Calculated properties

Q: What does PBE+D3(BJ) give for YTaBr₇Cl (P1) (remark: doubtful)?
A: The harmonic average of the effective mass of holes over crystal directions is 1.637 m₀.

Q: What does r2SCAN+D3(BJ) give for BiSb₃Se₆ (Cm) (remark: doubtful: the gap is so narrow that the bands may be inverted)?
A: The electron effective mass m* is 0.14 m₀.

Q: What does PET-OMat-S (machine-learned potential) give for HfCoNiSi₂ (I4̄m2)?
A: The mean atomic volume is 13 Å³/atom.

Q: What does DFT (PBEsol) give for the (001) B27 TiSi surface (thickness t = 12.3 Å) (remark: doubtful: it includes the strain energy of another functional's geometry)?
A: The surface formation energy is 2.7 J/m².